amorphous Ga$_{0.51}$Si$_{0.29}$W$_{0.2}$O$_{1.945}$ by r2SCAN+rVV10 (remark: a learned potential made the glass) → mass density (ρ) 4.281 g/cm³, modulus of elasticity 51.2 GPa, mean coordination of the cations 4.38, mean bond length ⟨d⟩ 1.801 Å, formation energy per atom -2.29 eV/atom